Simulation summary

Calculations on HfLi4Hg intermetallic in C2/m, monoclinic with MACE-MPA-0 (machine-learned potential) yield a Voigt–Reuss–Hill shear modulus of 11.35 GPa, a VRH Young's modulus of 29.86 GPa, a highest Γ-point phonon frequency of the simulation cell of 352.1 cm⁻¹, a polycrystalline Poisson's ratio ν (Hill average) of 0.316, a polycrystalline longitudinal sound velocity of 2.661 km/s and an aggregate shear-wave velocity VS of 1.381 km/s.

With HSE06, we obtain for a neutral missing S atom (VS) in a sheet of HfTiSSe3 (36-atom host supercell, chemical potentials taken from the elemental phases) (remark: doubtful: it includes the strain energy of another functional's geometry) an E_form of 2.54 eV.

Calculations on FeGaAl intermetallic in I4mm, tetragonal with HSE06 yield a computed direct gap Eg,dir of 1.548 eV.

With r2SCAN, we obtain for Ru4Ge3Si3 in C2, monoclinic a computed widest gap in the density of states around EF of 0.446 eV and a computed E_LUMO − E_HOMO of 0.446 eV.

Calculations on a Cl-for-O substitution (ClO) in LaOH in R-3m, rhombohedral (substituted fraction x = 1/8) with M06-SX yield a computed widest gap in the density of states around EF of 2.829 eV, a computed E_LUMO − E_HOMO of 0.837 eV, a net μ_spin per cell of 1 Bohr magnetons and a maximum local spin moment of 0.089 Bohr magnetons.

With PBEsol, we obtain for MgHfTiAg intermetallic in Cmm2, orthorhombic a density of states within about 0.4 eV of the Fermi energy of 0.691 states/eV per atom, a Voigt–Reuss–Hill shear modulus of 45.71 GPa, a VRH Young's modulus of 117.0 GPa, a polycrystalline Poisson's ratio ν (Hill average) of 0.279, a polycrystalline longitudinal sound velocity of 4.348 km/s and an aggregate shear-wave velocity VS of 2.406 km/s.

Calculations on Sc8Ag3AuHg2Al2 in Cm, monoclinic with HSE06 yield a volume per atom of 20.4 Å3/atom.

Calculations on a (10-10)-oriented surface of iridium aluminum fluoride IrAlF6 in R-3, rhombohedral (film 4.3 angstroms in thickness) with vdW-DF2 yield an ionization potential of 7.54 eV.